When Pt2AuGa3 in C2 is calculated with PBEsol, the cell volume per atom is 17 Å³/atom.
We ran r2SCAN on tetragonal TlInTe2 in I4/mcm and found that its enthalpy of formation is -0.5 eV/atom.
When CdZnSiO4 in Imma is calculated with PBE+D3(BJ), the directional harmonic mean hole mass ⟨1/m_h*⟩⁻¹ is 1.065 m_0.
When silicon replacing aluminum (Si(Al)) in Ga2AlAsSb2 in Imm2 (1 of 5 replaced) is calculated with PBEsol+D3(BJ) (remark: doubtful: it includes the strain energy of another functional's geometry), the energy of substitution is 1.4 eV.
We ran HSE06@PBE on Cd2PI in P3m1 and found that its calculated E_g (direct) is 0.827 eV.
We ran r2SCAN on Pd4S(100) in P-42_1c (t_film = 7.6 Å) and found that its calculated band gap E_g is 0.0 eV.
When a sheet of Hf3VSe8 is calculated with r2SCAN (remark: doubtful), the WF is 5.4 eV.
We ran r2SCAN on a neutral Mo vacancy (site 2 of 2) in MoAs in P63/mmc (32-atom cell) and found that its electronic density of states near the Fermi level (within about 0.4 eV) is 0.460 states/eV per atom.
We ran PET-MAD-S 1.6+D3(BJ) (machine-learned potential) on ordered In0.5Al0.5N(110) in I-42d (t_film = 6.6 Å) and found that its surface formation energy is 2.2 J m⁻².
We ran PBEsol on the (001) surface of InGaS3 in C2/m (7.0 Å film) (remark: doubtful: a label or description may not fit the structure that was computed) and found that its E_vac − E_CBM is 4.4 eV.
We ran PBE+D4 on neutral antisite indium on the gallium sublattice (In(Ga)) in ordered In0.5Ga0.5As in P3m1 (pure-element reservoirs, 36-atom supercell) (remark: doubtful: it includes the strain energy of another functional's geometry) and found that its formation energy E_f is 0.2 eV.
We ran PBE on D022 TaAl3(100) in I4/mmm (t_film = 5.8 Å) and found that its ⟨d_NN⟩ is 2.726 Å, its film thickness measured between the outermost atomic centers is 3.913 Å and its minimum interatomic distance is 2.687 Å.
When ordered Mg0.5Cd0.5Al0.5In1.5S4 in R3m is calculated with r2SCAN, the ρ is 4.135 g/cm3, the ⟨d_NN⟩ is 2.496 Å, the lattice parameter a is 7.593 Å, the c-axis length is 18.45 Å, the mean interatomic distance between indium and its 6 nearest neighbouring atoms is 2.616 Å and the mean interatomic distance between aluminum and its 6 nearest neighbouring atoms is 2.471 Å.
When the (100) surface of SrCu2Sb2 in P4/nmm (6.9 Å film) is calculated with r2SCAN, the electronic density of states near the Fermi level (within about 0.2 eV) is 0.404 states/eV per atom.
We ran HSE06@PBE on the (110) surface of zinc-blende CdSe in F-43m (6.5 Å film) and found that its calculated band gap E_g is 2.3 eV. In the lab, bulk CdSe (sphalerite, F-43m) shows a band gap of 1.7 eV (300 K, direct).
We ran PBE0@PBE on monoclinic Ga2Se3(010) (t_film = 5.8 Å) and found that its ionization potential (IP) is 6.5 eV.